The etch step (*Ge)(*GeH)2GeH + HCl(g) → (*GeH)2GeHCl + *GeH (HCl breaking the Ge-Ge back bond) on Ge(110) with a single hydrogen atom chemisorbed on each first-layer germanium atom (1.36 nm² surface cell) was studied in transition-state theory on HSE06-D3(BJ)//r2SCAN+rVV10 (remark: r2SCAN+rVV10 missed its lab check on barriers), where its base-10 logarithm of the reaction rate in s⁻¹ per unoccupied site, starting from the gaseous reactant at 1 Torr and 25 °C equals -27.9, its base-10 logarithm of the reaction rate in s⁻¹ per unoccupied site, starting from the gaseous reactant at 1 Torr and 250 °C equals -14.5, its base-10 logarithm of the reaction rate in s⁻¹ per unoccupied site, starting from the gaseous reactant at 1 Torr and 600 °C equals -7.2, its log10 of the forward rate constant (s⁻¹) at 25 °C, starting from the adsorbed reactant equals -21.7 and its log10 of the forward rate constant (s⁻¹) at 250 °C, starting from the adsorbed reactant equals -7.3.

Within transition-state theory on rev-vdW-DF2//r2SCAN+rVV10, the etch step *AlCl2 + HCl(g) → *AlCl2-Cl + H (on 1 O) (HCl splitting its H-Cl bond; once the site has reacted with 2 HCl) on clean amorphous Al2O3 surface (at a site with one Al that starts bonded to O at 1.84, O at 1.87, O at 1.90, Cl at 2.12 and Cl at 2.39 Å, 1.11 nm² cell) (remark: not checked against measurements; a barrierless path may exist; a higher saddle may lie on the way; a lower path may exist; one patch of a glass that a learned potential made) is found to have a base-10 logarithm of the reaction rate in s⁻¹ per unoccupied site, starting from the gaseous reactant at 1 Torr and 250 °C of 3.1, a base-10 logarithm of the reaction rate in s⁻¹ per unoccupied site, starting from the gaseous reactant at 1 Torr and 600 °C of 2.8, a log10 of the forward rate constant (s⁻¹) at 25 °C, starting from the adsorbed reactant of 1.2, a log10 of the forward rate constant (s⁻¹) at 250 °C, starting from the adsorbed reactant of 6.0 and a log10 of the forward rate constant (s⁻¹) at 600 °C, starting from the adsorbed reactant of 8.5.

Within transition-state theory on r2SCAN+rVV10, the reaction O-Si(OEt)3* + H2O → O-Si(OH)(OEt)2* + EtOH (co-reactant's ligand exchange; following O-H* + Si(OEt)4 → O-Si(OEt)3* + EtOH; the grafted Si is bonded to two O of the surface) on hydroxylated monoclinic HfO2(-111), with 2.3 terminal OH and 2.3 bridging OH per nm² (1.31 nm² cell) (remark: this method missed its lab check on barriers; a higher saddle may lie on the way; the barrier may be largely the molecule's release from another site) is found to have a log₁₀ of the rate of crossing the barrier from the gas, per free site, in s⁻¹, at p = 1 Torr and T = 400 °C of -1.2, a base-10 logarithm of the rate constant (s⁻¹) at 100 °C, with the adsorbed state as the initial state of -10.0, a base-10 logarithm of the rate constant (s⁻¹) at 200 °C, with the adsorbed state as the initial state of -5.2, a base-10 logarithm of the rate constant (s⁻¹) at 300 °C, with the adsorbed state as the initial state of -2.0 and a base-10 logarithm of the rate constant (s⁻¹) at 400 °C, with the adsorbed state as the initial state of 0.2.

Within transition-state theory on HSE06-D3(BJ)//r2SCAN+rVV10, the reaction CoCp(CO)2 → Co(C5H5)(CO)* + CO (neutral ligand's displacement) on α-cristobalite SiO2(101) with 4.9 single silanols per nm² (1.63 nm² cell) (remark: not checked against measurements; the products lie above the transition state) is found to have a log₁₀ of the rate of crossing the barrier from the gas, per free site, in s⁻¹, at p = 1 Torr and T = 100 °C of -13.0, a log₁₀ of the rate of crossing the barrier from the gas, per free site, in s⁻¹, at p = 1 Torr and T = 200 °C of -10.1, a log₁₀ of the rate of crossing the barrier from the gas, per free site, in s⁻¹, at p = 1 Torr and T = 300 °C of -8.1, a log₁₀ of the rate of crossing the barrier from the gas, per free site, in s⁻¹, at p = 1 Torr and T = 400 °C of -6.8, a base-10 logarithm of the rate constant (s⁻¹) at 100 °C, with the adsorbed state as the initial state of -10.3 and a base-10 logarithm of the rate constant (s⁻¹) at 200 °C, with the adsorbed state as the initial state of -5.3.

The reaction Si2Cl6(g) → Si2Cl5* + Cl* (dissociative adsorption; Si2Cl5 goes to the Si rest atom and Cl to the Si adatom) at an adatom and the nearest rest atom (bare Si and bare Si) on clean Si(111)-(2×2) with adatoms (1.54 nm² surface cell) was studied in transition-state theory on HSE06-D3(BJ)//r2SCAN+rVV10 (remark: r2SCAN+rVV10 missed its lab check on barriers), where its log₁₀ of the rate of crossing the barrier from the gas, per free site, in s⁻¹, at p = 1 Torr and T = 400 °C equals 4.1, its log₁₀ of the rate of crossing the barrier from the gas, per free site, in s⁻¹, at p = 1 Torr and T = 600 °C equals 3.2, its log₁₀ of the rate of crossing the barrier from the gas, per free site, in s⁻¹, at p = 1 Torr and T = 800 °C equals 2.7, its log₁₀ of the rate of crossing the barrier from the gas, per free site, in s⁻¹, at p = 1 Torr and T = 1000 °C equals 2.4, its base-10 logarithm of the rate constant (s⁻¹) at 400 °C, with the adsorbed state as the initial state equals 11.1 and its base-10 logarithm of the rate constant (s⁻¹) at 600 °C, with the adsorbed state as the initial state equals 11.3.

Within transition-state theory on RPBE//r2SCAN+rVV10, the reaction N-SiH2(NHtBu)* + NH2 → N-SiH(NHtBu)* + NH3 (hydrogen abstraction by a radical; following N-H* + SiH2(NHtBu)2 → N-SiH2(NHtBu)* + tBuNH2; the grafted Si is bonded to one NH of the surface) on β-Si3N4(0001) terminated with 6.0 NH2 and 6.0 NH groups per nm² (1.50 nm² supercell) (remark: not checked against measurements) is found to have a base-10 logarithm of the forward reaction rate (s⁻¹ per vacant site) for the gaseous reactant at 1 Torr and 100 °C of 3.1, a base-10 logarithm of the forward reaction rate (s⁻¹ per vacant site) for the gaseous reactant at 1 Torr and 200 °C of 3.1, a base-10 logarithm of the forward reaction rate (s⁻¹ per vacant site) for the gaseous reactant at 1 Torr and 300 °C of 3.2 and a base-10 logarithm of the forward reaction rate (s⁻¹ per vacant site) for the gaseous reactant at 1 Torr and 400 °C of 3.2.

The reaction HCl(g) → Cl* + H* (dissociative adsorption) at two atoms of one trimer (bare As and bare As) on clean InAs(111)B-2×2 (1.92 nm² cell) was studied in transition-state theory on ωB97M-V//r2SCAN+rVV10 (remark: r2SCAN+rVV10 missed its lab check on barriers; a lower path may exist), where its log₁₀ of the rate of crossing the barrier from the gas, per free site, in s⁻¹, at p = 1 Torr and T = 400 °C equals -6.1, its log₁₀ of the rate of crossing the barrier from the gas, per free site, in s⁻¹, at p = 1 Torr and T = 550 °C equals -4.4, its log₁₀ of the rate of crossing the barrier from the gas, per free site, in s⁻¹, at p = 1 Torr and T = 700 °C equals -3.1, its base-10 logarithm of the rate constant (s⁻¹) at 400 °C, with the adsorbed state as the initial state equals 1.3 and its base-10 logarithm of the rate constant (s⁻¹) at 550 °C, with the adsorbed state as the initial state equals 3.3.

Within transition-state theory on rev-vdW-DF2//r2SCAN+rVV10, the reaction H(g) + CH3* → CH4(g) (abstraction by a radical) at a surface C atom on otherwise H-covered diamond(110) (a neighbouring C bears H, 1.07 nm² cell) (remark: r2SCAN+rVV10 missed its lab check on barriers) is found to have a log₁₀ of the rate of crossing the barrier from the gas, per free site, in s⁻¹, at p = 1 Torr and T = 700 °C of 1.7, a log₁₀ of the rate of crossing the barrier from the gas, per free site, in s⁻¹, at p = 1 Torr and T = 900 °C of 2.4 and a log₁₀ of the rate of crossing the barrier from the gas, per free site, in s⁻¹, at p = 1 Torr and T = 1100 °C of 2.8.

The reaction GeH4(g) → GeH3* + H* (dissociative adsorption; GeH3 goes to the N atom and H to the Al atom) at two bonded surface atoms (bare Al and bare N) on AlN(10-10) surface without adsorbates (1.23 nm² surface cell) was studied in transition-state theory on r2SCAN+rVV10 (remark: this method missed its lab check on barriers), where its log₁₀ of the rate of crossing the barrier from the gas, per free site, in s⁻¹, at p = 1 Torr and T = 1100 °C equals 3.4, its log₁₀ of the rate of crossing the barrier from the gas, per free site, in s⁻¹, at p = 1 Torr and T = 1350 °C equals 3.4, its log₁₀ of the rate of crossing the barrier from the gas, per free site, in s⁻¹, at p = 1 Torr and T = 1600 °C equals 3.4, its base-10 logarithm of the rate constant (s⁻¹) at 1100 °C, with the adsorbed state as the initial state equals 10.8, its base-10 logarithm of the rate constant (s⁻¹) at 1350 °C, with the adsorbed state as the initial state equals 11.0 and its base-10 logarithm of the rate constant (s⁻¹) at 1600 °C, with the adsorbed state as the initial state equals 11.1.

The reaction SiH4(g) → SiH3* + H* (dissociative adsorption) at two atoms of one trimer (bare As and bare As) on (111)B-oriented GaAs with a clean 2×2 surface (1.66 nm² surface cell) was studied in transition-state theory on RPBE//r2SCAN+rVV10 (remark: r2SCAN+rVV10 missed its lab check on barriers; a lower path may exist), where its log₁₀ of the rate of crossing the barrier from the gas, per free site, in s⁻¹, at p = 1 Torr and T = 400 °C equals -11.4, its log₁₀ of the rate of crossing the barrier from the gas, per free site, in s⁻¹, at p = 1 Torr and T = 550 °C equals -8.7 and its log₁₀ of the rate of crossing the barrier from the gas, per free site, in s⁻¹, at p = 1 Torr and T = 700 °C equals -6.8.